Computed values

We ran r2SCAN on an O atom (bonded to 1 Ga and 3 Zn; 2.71 Å from the defect) at an O vacancy holding one H (charge +1; as H on metal; the missing O was bonded to 2 In and 2 Zn; nearest metals In at 2.0 Å, Zn at 2.2 Å, Zn at 2.2 Å, In at 2.6 Å and Zn at 3.2 Å) in InGaZnO₄ in the amorphous state (remark: not checked against measurements; a learned potential made the glass; without the cell's charged background, about 0.2 eV higher per unit of positive charge; with the core hole its sign may differ) and found that its initial-state O 1s core-level binding energy shift relative to the O average in the defect-free film is 0.79 eV and its initial-state O 1s core-level binding energy shift relative to the same atom in the defect-free structure is 0.19 eV. We ran r2SCAN on an O atom (bonded to 1 Ga and 2 Zn; 2.77 Å from the defect) at interstitial H (charge -1; as H on metal; nearest metals Zn at 1.7 Å, Zn at 1.7 Å, Zn at 2.8 Å, Ga at 2.8 Å and Zn at 3.1 Å) in gallium zinc oxide (amorphous, 1 Ga per 2 Zn) (remark: not checked against measurements; a learned potential made the glass; usually not the lowest form at this charge; without the cell's charged background, about 0.2 eV higher per unit of positive charge; with the core hole its sign may differ) and found that its initial-state O 1s core-level binding energy shift relative to the O average in the defect-free film is -0.35 eV and its initial-state O 1s core-level binding energy shift relative to the same atom in the defect-free structure is -0.17 eV. When an O atom (bonded to 1 Ga and 2 Zn; 3.56 Å from the defect) at an O vacancy holding one H (charge -1; as H on metal; the missing O was bonded to 1 Ga and 2 Zn; nearest metals Ga at 1.9 Å, Zn at 2.0 Å, Zn at 2.5 Å, Zn at 3.5 Å and Zn at 3.6 Å) in amorphous In-Ga-Zn oxide (In:Ga:Zn = 1:1:4) is calculated with r2SCAN (remark: not checked against measurements; a learned potential made the glass; metals trap two of the electrons, and in HSE06 such forms are almost never as stable as charge +1; includes a lasting rearrangement of the glass; without the cell's charged background, about 0.2 eV higher per unit of positive charge; with the core hole its sign may differ), the initial-state O 1s core-level binding energy shift relative to the O average in the defect-free film is -0.44 eV and the initial-state O 1s core-level binding energy shift relative to the same atom in the defect-free structure is -0.06 eV. When an O atom (bonded to 4 In; 3.53 Å from the defect) at interstitial H (charge +1; as a hydroxyl; nearest metals In at 2.5 Å, In at 2.6 Å, In at 2.6 Å, In at 2.9 Å and In at 3.1 Å) in amorphous InGaZnO_x (In/Ga/Zn molar ratio 10/1/1) is calculated with r2SCAN (remark: not checked against measurements; a learned potential made the glass; without the cell's charged background, about 0.2 eV higher per unit of positive charge; with the core hole its sign may differ), the initial-state O 1s core-level binding energy shift relative to the O average in the defect-free film is 0.35 eV and the initial-state O 1s core-level binding energy shift relative to the same atom in the defect-free structure is -0.17 eV. We ran r2SCAN on an O atom (bonded to 3 In and 1 Zn; 3.99 Å from the defect) at interstitial H (charge +1; as a hydroxyl; nearest metals Zn at 2.4 Å, In at 2.5 Å, Ga at 2.6 Å, Ga at 2.9 Å and In at 2.9 Å) in amorphous In-Ga-Zn oxide (In:Ga:Zn = 3:1:2) (remark: not checked against measurements; a learned potential made the glass; includes a lasting rearrangement of the glass; without the cell's charged background, about 0.2 eV higher per unit of positive charge; with the core hole its sign may differ) and found that its initial-state O 1s core-level binding energy shift relative to the O average in the defect-free film is 0.14 eV and its initial-state O 1s core-level binding energy shift relative to the same atom in the defect-free structure is -0.11 eV. When an O atom (bonded to 2 In and 1 Ga; to 2 In, 1 Ga and 1 Zn without the defect; 2.94 Å from the defect) at an O vacancy (charge 0; the missing O was bonded to 3 In; nearest metals In at 1.7 Å, In at 1.8 Å, In at 2.2 Å, In at 3.2 Å and Ga at 3.6 Å) in amorphous InGaZnO_x (In/Ga/Zn molar ratio 3/1/1) is calculated with r2SCAN (remark: not checked against measurements; a learned potential made the glass; with the core hole its sign may differ), the initial-state O 1s core-level binding energy shift relative to the O average in the defect-free film is 0.52 eV and the initial-state O 1s core-level binding energy shift relative to the same atom in the defect-free structure is 0.12 eV. We ran r2SCAN on an O atom (bonded to 3 Ga; 2.85 Å from the defect) at interstitial H (charge +1; as a hydroxyl; nearest metals Ga at 2.4 Å, Ga at 2.6 Å, Zn at 2.6 Å, Zn at 2.6 Å and Zn at 2.6 Å) in gallium zinc oxide (amorphous, 1 Ga per 1 Zn) (remark: not checked against measurements; a learned potential made the glass; includes a lasting rearrangement of the glass; without the cell's charged background, about 0.2 eV higher per unit of positive charge; with the core hole its sign may differ) and found that its initial-state O 1s core-level binding energy shift relative to the O average in the defect-free film is 0.30 eV and its initial-state O 1s core-level binding energy shift relative to the same atom in the defect-free structure is 0.04 eV. When an O atom (bonded to 2 Ga and 1 Zn; 3.04 Å from the defect) at an O vacancy holding two H (charge 0; as two H on metals; the missing O was bonded to 2 Ga and 1 Zn; nearest metals Ga at 1.7 Å, Zn at 2.0 Å, Ga at 2.0 Å, Ga at 3.1 Å and In at 3.4 Å) in amorphous InGaZnO_x (In/Ga/Zn molar ratio 1/3/2) is calculated with r2SCAN (remark: not checked against measurements; a learned potential made the glass; with the core hole its sign may differ), the initial-state O 1s core-level binding energy shift relative to the O average in the defect-free film is 0.03 eV and the initial-state O 1s core-level binding energy shift relative to the same atom in the defect-free structure is 0.12 eV. We ran r2SCAN on an O atom (bonded to 2 In and 2 Zn; 2.66 Å from the defect) at interstitial H (charge +1; as a hydroxyl; nearest metals Zn at 2.4 Å, In at 2.5 Å, In at 2.6 Å, In at 2.7 Å and In at 2.7 Å) in amorphous InGaZnO_x (In/Ga/Zn molar ratio 4/1/1) (remark: not checked against measurements; a learned potential made the glass; without the cell's charged background, about 0.2 eV higher per unit of positive charge; with the core hole its sign may differ) and found that its initial-state O 1s core-level binding energy shift relative to the O average in the defect-free film is -0.51 eV and its initial-state O 1s core-level binding energy shift relative to the same atom in the defect-free structure is -0.07 eV. When an O atom (bonded to 1 In, 1 Ga and 1 Zn; 3.47 Å from the defect) at interstitial H (charge -1; as a hydroxyl; nearest metals Zn at 2.3 Å, Ga at 2.5 Å, Ga at 2.5 Å, Zn at 2.6 Å and Zn at 2.8 Å) in amorphous InGaZnO_x (In/Ga/Zn molar ratio 2/1/2) is calculated with r2SCAN (remark: not checked against measurements; a learned potential made the glass; metals trap two of the electrons, and in HSE06 such forms are almost never as stable as charge +1; without the cell's charged background, about 0.2 eV higher per unit of positive charge; with the core hole its sign may differ), the initial-state O 1s core-level binding energy shift relative to the O average in the defect-free film is 0.20 eV and the initial-state O 1s core-level binding energy shift relative to the same atom in the defect-free structure is 0.13 eV. We ran r2SCAN on an O atom (bonded to 2 In and 1 Ga; 3.86 Å from the defect) at an O vacancy holding two H (charge 0; as two H on metals; the missing O was bonded to 1 In and 2 Ga; nearest metals Ga at 1.8 Å, In at 2.2 Å, Ga at 2.5 Å, Ga at 2.9 Å and Ga at 3.5 Å) in indium gallium oxide (amorphous, 3 In per 1 Ga) (remark: not checked against measurements; a learned potential made the glass; with the core hole its sign may differ) and found that its initial-state O 1s core-level binding energy shift relative to the O average in the defect-free film is 0.07 eV and its initial-state O 1s core-level binding energy shift relative to the same atom in the defect-free structure is 0.02 eV. When an O atom (bonded to 2 Ga and 1 Zn; to 2 Ga and 2 Zn without the defect; 1.96 Å from the defect) at interstitial H (charge +1; as a hydroxyl; nearest metals Ga at 2.4 Å, Zn at 2.5 Å, In at 2.5 Å, Zn at 2.7 Å and In at 2.7 Å) in amorphous InGaZnO_x (In/Ga/Zn molar ratio 4/2/3) is calculated with r2SCAN (remark: not checked against measurements; a learned potential made the glass; without the cell's charged background, about 0.2 eV higher per unit of positive charge; with the core hole its sign may differ), the initial-state O 1s core-level binding energy shift relative to the O average in the defect-free film is 0.25 eV and the initial-state O 1s core-level binding energy shift relative to the same atom in the defect-free structure is 0.05 eV. When an O atom (bonded to 1 In and 3 Zn; 3.65 Å from the defect) at interstitial H (charge +1; as a hydroxyl; nearest metals Zn at 2.3 Å, Zn at 2.5 Å, In at 2.7 Å, Zn at 2.7 Å and In at 2.9 Å) in amorphous In-Zn oxide (In:Zn = 1:1) is calculated with r2SCAN (remark: not checked against measurements; a learned potential made the glass; includes a lasting rearrangement of the glass; without the cell's charged background, about 0.2 eV higher per unit of positive charge; with the core hole its sign may differ), the initial-state O 1s core-level binding energy shift relative to the O average in the defect-free film is 0.13 eV and the initial-state O 1s core-level binding energy shift relative to the same atom in the defect-free structure is 0.05 eV. When an O atom (bonded to 2 Ga and 1 Zn; 3.61 Å from the defect) at an O vacancy (charge 0; the missing O was bonded to 3 Ga; nearest metals Ga at 1.5 Å, Ga at 1.7 Å, Ga at 2.3 Å, Ga at 3.1 Å and Zn at 3.1 Å) in amorphous InGaZnO_x (In/Ga/Zn molar ratio 1/4/1) is calculated with r2SCAN (remark: not checked against measurements; a learned potential made the glass; with the core hole its sign may differ), the initial-state O 1s core-level binding energy shift relative to the O average in the defect-free film is -0.76 eV and the initial-state O 1s core-level binding energy shift relative to the same atom in the defect-free structure is -0.13 eV. We ran r2SCAN on an O atom (bonded to 3 In and 1 Zn; 3.36 Å from the defect) at an O vacancy (charge 0; the missing O was bonded to 2 In, 1 Ga and 1 Zn; nearest metals In at 1.6 Å, In at 2.0 Å, Zn at 2.5 Å, Ga at 2.8 Å and Zn at 3.6 Å) in amorphous InGaZnO_x (In/Ga/Zn molar ratio 5/1/3) (remark: not checked against measurements; a learned potential made the glass; with the core hole its sign may differ) and found that its initial-state O 1s core-level binding energy shift relative to the O average in the defect-free film is -0.05 eV and its initial-state O 1s core-level binding energy shift relative to the same atom in the defect-free structure is -0.13 eV. We ran r2SCAN on an O atom (bonded to 1 In, 1 Ga and 2 Zn; 2.56 Å from the defect) at an O vacancy holding one H (charge -1; as H on metal; the missing O was bonded to 1 Ga and 2 Zn; nearest metals Ga at 1.5 Å, Zn at 1.7 Å, Zn at 1.8 Å, Zn at 2.7 Å and Ga at 3.3 Å) in amorphous In-Ga-Zn oxide (In:Ga:Zn = 1:3:6) (remark: not checked against measurements; a learned potential made the glass; metals trap two of the electrons, and in HSE06 such forms are almost never as stable as charge +1; without the cell's charged background, about 0.2 eV higher per unit of positive charge; with the core hole its sign may differ) and found that its initial-state O 1s core-level binding energy shift relative to the O average in the defect-free film is 0.16 eV and its initial-state O 1s core-level binding energy shift relative to the same atom in the defect-free structure is -0.40 eV.